Compound & System & Functional & Remark & Core-level Si 2p3/2 binding energy (from the vacuum level of the adsorbate-free surface, calibrated to one measured line) [eV] & Core-level Si 2p3/2 binding-energy shift (relative to the substrate's own line) [eV] \\
\hline
clean Si(100)-p(2×2) with buckled dimers & surface Si atom (bonded to H and 3 Si; 0.2 Å below the adsorbate-free surface's top heavy atom) beside reacted SiH4 (split into SiH3 (on Si) and H (on Si)), surface concentration Γ = 0.85 nm⁻² & PBEsol ΔSCF on r²SCAN+rVV10 geometries & its lab check passed, but had no case like this; other products may be lower & 104.26 & -0.08 \\